Compound	System	Theory	Remark	Result
Ru(0001) (clean surface)	reaction Ru(EtCp)2 → C14H17Ru* + H* (by C-H scission; Ru(EtCp)2 = bis(ethylcyclopentadienyl)ruthenium) at a full inhibitor layer of C6H6 (bound by C6H6 → C6H6*; 2.5 per nm²), A = 1.57 nm², P = 10 Pa	transition-state theory on r2SCAN+rVV10	not checked against measurements; assumes that the H is carried off; includes a rearrangement of the surface; the inhibitors move aside, over an unknown barrier; with estimated vibrations	log10 of net reaction events per site per second at 150 °C, disregarding competing reactions -9.6; log10 of net reaction events per site per second at 250 °C, disregarding competing reactions -8.1; log10 of net reaction events per site per second at 350 °C, disregarding competing reactions -7.0
amorphous SiO2 with 4.1 OH/nm²	reaction [C2H3O2]* + WCl5 → Cl* + [C2H3O2]WCl4 at a full inhibitor layer of acetic acid (bound by AcOH + OH* → C2H3O2* + H2O; 3.4 per nm²), less one molecule per cell,, A = 1.45 nm², P = 10 Pa	transition-state theory on rev-vdW-DF2//r2SCAN+rVV10	not checked against measurements; an unconfirmed saddle; one patch of a glass that a learned potential made; the slab has a lower form; with estimated vibrations	log10 of net reaction events per site per second at 250 °C, disregarding competing reactions -7.0; log10 of net reaction events per site per second at 400 °C, disregarding competing reactions -5.7; log10 of net reaction events per site per second at 550 °C, disregarding competing reactions -4.8
amorphous Si3N4 with surface densities of 4.3 NH2 and 4.3 NH per nm²	reaction N-H* + HfCp(NMe2)3 → N-Hf(C5H5)(NMe2)2* + HNMe2 (HfCp(NMe2)3 = (cyclopentadienyl)tris(dimethylamido)hafnium) at a full inhibitor layer of acetic acid (bound by AcOH + NH2* → C2H3O2* + NH3; 4.3 per nm²), less one molecule per cell,, A = 1.16 nm², P = 10 Pa	transition-state theory on r2SCAN+rVV10	not checked against measurements; its edge-sharing tetrahedra may be unusually reactive; one patch of a glass that a learned potential made; the slab has a lower form; with estimated vibrations	log10 of net reaction events per site per second at 150 °C, disregarding competing reactions -11.2; log10 of net reaction events per site per second at 250 °C, disregarding competing reactions -10.0; log10 of net reaction events per site per second at 350 °C, disregarding competing reactions -9.2
amorphous Al2O3 with 7.2 OH/nm²	reaction O-H* + GaCl3 → O-GaCl2* + HCl, A = 1.11 nm², P = 10 Pa	transition-state theory on rev-vdW-DF2//r2SCAN+rVV10	this method missed its lab check on sticking probabilities; includes a surface proton's move; one patch of a glass that a learned potential made; other bonds change too; the saddle covers only part of the step; the slab has a lower form; with estimated vibrations	log10 of net reaction events per site per second at 150 °C, disregarding competing reactions -2.6; log10 of net reaction events per site per second at 250 °C, disregarding competing reactions 0.1; log10 of net reaction events per site per second at 350 °C, disregarding competing reactions 1.9; log10 of net reaction events per site per second at 450 °C, disregarding competing reactions 2.3
amorphous Ta2O5 with 4.7 OH/nm²	reaction C6H6N* + H2O → aniline + OH* at a full inhibitor layer of aniline (bound by aniline + OH* → C6H6N* + H2O; 3.9 per nm²), A = 1.27 nm², P = 10 Pa	transition-state theory on rev-vdW-DF2//r2SCAN+rVV10	r2SCAN+rVV10 missed its lab check on layers' densities and losses; one patch of a glass that a learned potential made; the loss may only thin the layer; the slab has a lower form	log10 of net reaction events per site per second at 150 °C, disregarding competing reactions 3.4; log10 of net reaction events per site per second at 250 °C, disregarding competing reactions 2.9; log10 of net reaction events per site per second at 350 °C, disregarding competing reactions 2.6; log10 of net reaction events per site per second at 450 °C, disregarding competing reactions 2.3
bare (100) face of TiN	reaction [C4H9S]* + RuCp2 → C5H5* + [C4H9S]Ru(C5H5) (RuCp2 = bis(cyclopentadienyl)ruthenium) at a full inhibitor layer of butanethiol (bound by BuSH → C4H9S* + ½ H2; 5.6 per nm²), A = 1.78 nm², P = 10 Pa	transition-state theory on rev-vdW-DF2//r2SCAN+rVV10	not checked against measurements; from a constrained structure, not a true saddle; the final products' energy is unknown; the reference layer relaxed to a lower form; with estimated vibrations	log10 of net reaction events per site per second at 150 °C, disregarding competing reactions -80.4; log10 of net reaction events per site per second at 250 °C, disregarding competing reactions -65.0; log10 of net reaction events per site per second at 350 °C, disregarding competing reactions -54.5
amorphous WO3 with an OH density of 4.1 nm⁻², as a model of native W oxide	reaction [C2H3O2]* + Ru(EtCp)2 → EtCp* + [C2H3O2]Ru(EtCp) (Ru(EtCp)2 = bis(ethylcyclopentadienyl)ruthenium) at a full inhibitor layer of acetic acid (bound by AcOH + OH* → C2H3O2* + H2O; 3.4 per nm²), A = 1.46 nm², P = 10 Pa	transition-state theory on HSE06-D3(BJ)//r2SCAN+rVV10	not checked against measurements; from a constrained structure, not a true saddle; its electronic state is in doubt; one patch of a glass that a learned potential made; with estimated vibrations	log10 of net reaction events per site per second at 150 °C, disregarding competing reactions -35.0; log10 of net reaction events per site per second at 250 °C, disregarding competing reactions -27.7; log10 of net reaction events per site per second at 350 °C, disregarding competing reactions -22.9
W(110) (clean surface)	reaction HfCp(NMe2)3 → Hf(C5H5)(NMe2)2* + NMe2* (HfCp(NMe2)3 = (cyclopentadienyl)tris(dimethylamido)hafnium) at a full inhibitor layer of butylamine (bound by BuNH2 → C4H10N* + ½ H2; 6.1 per nm²), A = 1.48 nm², P = 10 Pa	transition-state theory on r2SCAN+rVV10	not checked against measurements; a surface atom is drawn up, over an unknown barrier; from a constrained structure, not a true saddle; the final products' energy is unknown; with estimated vibrations	log10 of net reaction events per site per second at 150 °C, disregarding competing reactions -126.2; log10 of net reaction events per site per second at 250 °C, disregarding competing reactions -103.4; log10 of net reaction events per site per second at 350 °C, disregarding competing reactions -88.0
Pt(111) (clean surface)	reaction Mo(NMe2)4 → Mo(NMe2)3* + NMe2* (Mo(NMe2)4 = tetrakis(dimethylamido)molybdenum), A = 1.07 nm², P = 10 Pa	transition-state theory on r2SCAN+rVV10	this method missed its lab check on sticking probabilities; a higher saddle may lie on the way; crowded by its periodic images; its electronic state is in doubt; other bonds change too; the product can fall back, so it assumes a further step that takes 1 s	log10 of net reaction events per site per second at 150 °C, disregarding competing reactions 0.4; log10 of net reaction events per site per second at 250 °C, disregarding competing reactions 0.7; log10 of net reaction events per site per second at 350 °C, disregarding competing reactions 0.9; log10 of net reaction events per site per second at 450 °C, disregarding competing reactions 1.0
amorphous HfO2 with 6.7 OH/nm²	reaction O-[C4H12NSi]* + Hf(OtBu)4 → O-Hf(OtBu)3* + [C4H12NSi]OtBu (Hf(OtBu)4 = tetrakis(tert-butoxo)hafnium) at a full inhibitor layer of bis(dimethylamino)dimethylsilane (bound by SiMe2(NMe2)2 + H* → SiC4H12N* + C2H7N; 1.7 per nm²), less one molecule per cell,, A = 1.19 nm², P = 10 Pa	transition-state theory on HSE06-D3(BJ)//r2SCAN+rVV10	not checked against measurements; crowded by its periodic images; from a constrained structure, not a true saddle; one patch of a glass that a learned potential made; with estimated vibrations	log10 of net reaction events per site per second at 150 °C, disregarding competing reactions -8.4; log10 of net reaction events per site per second at 250 °C, disregarding competing reactions -6.9; log10 of net reaction events per site per second at 350 °C, disregarding competing reactions -7.0
Mo(110) (clean surface)	reaction [C2H5O]* + Ru(tmm)(CO)3 → [C2H5O]Ru(tmm)(CO)2* + CO (Ru(tmm)(CO)3 = tricarbonyl(trimethylenemethane)ruthenium) at a full inhibitor layer of ethanol (bound by EtOH → C2H5O* + ½ H2; 5.9 per nm²), less one molecule per cell,, A = 1.54 nm², P = 10 Pa	transition-state theory on rev-vdW-DF2//r2SCAN+rVV10	not checked against measurements; a lower path may exist; from a constrained structure, not a true saddle; the reference layer relaxed to a lower form; the top may be a constrained point on the way into the layer; with estimated vibrations	log10 of net reaction events per site per second at 150 °C, disregarding competing reactions -10.4; log10 of net reaction events per site per second at 250 °C, disregarding competing reactions -8.8; log10 of net reaction events per site per second at 350 °C, disregarding competing reactions -7.7
w-CoO(0001) with a bridging OH density of 5.7 × 10¹⁴ cm⁻² (Co native oxide model)	reaction HfCl4 → HfCl3* + Cl* at a full inhibitor layer of aniline (bound by aniline + OH* → C6H6N* + H2O; 3.6 per nm²), less one molecule per cell,, A = 1.40 nm², P = 10 Pa	transition-state theory on rev-vdW-DF2//r2SCAN+rVV10	not checked against measurements; the product can fall back, so it assumes a further step that takes 1 s; this method nearly closes the oxide's gap; with estimated vibrations	log10 of net reaction events per site per second at 150 °C, disregarding competing reactions 0.2; log10 of net reaction events per site per second at 250 °C, disregarding competing reactions 0.4; log10 of net reaction events per site per second at 350 °C, disregarding competing reactions 0.5
hydroxylated monoclinic ZrO2(-111), with 4.5 bridging OH per nm², carrying the product of MoCl5 → MoCl4* + Cl*	reaction MoCl4* + H2 → MoHCl3* + HCl, A = 1.33 nm², P = 10 Pa	transition-state theory on ωB97M-V//r2SCAN+rVV10	not checked against measurements; an unconfirmed saddle; the precursor's own reaction is doubtful; the reference surface relaxed to a lower form; with estimated vibrations	log10 of net reaction events per site per second at 150 °C, disregarding competing reactions -17.0; log10 of net reaction events per site per second at 250 °C, disregarding competing reactions -13.2; log10 of net reaction events per site per second at 350 °C, disregarding competing reactions -10.6; log10 of net reaction events per site per second at 450 °C, disregarding competing reactions -8.7
dimerized Si(100)-(2×1) surface saturated with one H atom per dimer atom	reaction Si-H* + MoCl5 → Si-Cl* + MoHCl4, A = 1.18 nm², P = 10 Pa	transition-state theory on r2SCAN+rVV10	this method missed its lab check on sticking probabilities	log10 of net reaction events per site per second at 150 °C, disregarding competing reactions -0.8; log10 of net reaction events per site per second at 250 °C, disregarding competing reactions -0.7; log10 of net reaction events per site per second at 350 °C, disregarding competing reactions -0.7; log10 of net reaction events per site per second at 450 °C, disregarding competing reactions -0.6
amorphous TiO2 with 4.1 OH/nm²	reaction O-H* + RuCpEt(CO)2 → O-Ru(C5H5)(CO)2* + C2H6 (RuCpEt(CO)2 = dicarbonyl(cyclopentadienyl)(ethyl)ruthenium), A = 1.46 nm², P = 10 Pa	transition-state theory on r2SCAN+rVV10	this method missed its lab check on sticking probabilities; one patch of a glass that a learned potential made	log10 of net reaction events per site per second at 150 °C, disregarding competing reactions -3.1; log10 of net reaction events per site per second at 250 °C, disregarding competing reactions -2.8; log10 of net reaction events per site per second at 350 °C, disregarding competing reactions -2.6; log10 of net reaction events per site per second at 450 °C, disregarding competing reactions -2.4
Cu(111) (clean surface)	reaction HfCl4 → HfCl3* + Cl* at a full inhibitor layer of pyrrole (bound by pyrrole → C4H4N* + ½ H2; 4.0 per nm²), less one molecule per cell,, A = 1.48 nm², P = 10 Pa	transition-state theory on rev-vdW-DF2//r2SCAN+rVV10	not checked against measurements; an unconfirmed saddle; the inhibitors move aside, over an unknown barrier; the product can fall back, so it assumes a further step that takes 1 s; with estimated vibrations	log10 of net reaction events per site per second at 150 °C, disregarding competing reactions -4.6; log10 of net reaction events per site per second at 250 °C, disregarding competing reactions -3.6; log10 of net reaction events per site per second at 350 °C, disregarding competing reactions -3.0